Simulation summary

dissociative electron capture by gaseous HfCl$_{3}$ to give HfCl$_{2}$ + Cl⁻; PBE0-D3(BJ)//ωB97X-D3(BJ) (remark: not checked against measurements); minimum energy thermochemically required for the reaction at 0 K: 1.72 eV
electron-induced heterolytic cleavage MnS$_{2}$ → MnS⁺ + S⁻ in the gas phase; r2SCAN-D4//ωB97X-D3(BJ) (remark: not checked against measurements); minimum energy thermochemically required for the reaction at 0 K: 9.23 eV
the gas-phase dissociative electron attachment e⁻ + InMe3(NMe3) → InMe2(NMe3) + CH3⁻; B2GP-PLYP-D3(BJ)//ωB97X-D3(BJ) (remark: not checked against measurements); minimum energy thermochemically required for the reaction at 0 K: 2.85 eV
the gas-phase dissociative ionization e⁻ + HfOCl2 → HfOCl⁺ + Cl + 2 e⁻; CCSD(T)//ωB97X-D3(BJ) (remark: not checked against measurements); minimum energy thermochemically required for the reaction at 0 K: 12.58 eV
process SnF$_{2}$(NH$_{2}$)(g) + e⁻ → SnF(NH$_{2}$)(g) + F⁺(g) + 2e⁻; B2GP-PLYP-D3(BJ)//ωB97X-D3(BJ) (remark: not checked against measurements); minimum energy thermochemically required for the reaction at 0 K: 20.20 eV
process InH(NH$_{2}$)(g) + e⁻ → In(NH$_{2}$)(g) + H⁺(g) + 2e⁻; ωB97M-V//ωB97X-D3(BJ) (remark: not checked against measurements); minimum energy thermochemically required for the reaction at 0 K: 14.55 eV
gas-phase ion-pair formation e⁻ + BMe2Br → BMeBr⁺ + CH3⁻ + e⁻; r2SCAN-D4//ωB97X-D3(BJ) (remark: not checked against measurements); minimum energy thermochemically required for the reaction at 0 K: 10.98 eV
electron-induced heterolytic cleavage SiHFClBr → SiHFBr⁺ + Cl⁻ in the gas phase; r2SCAN-D4//ωB97X-D3(BJ) (remark: not checked against measurements); minimum energy thermochemically required for the reaction at 0 K: 9.20 eV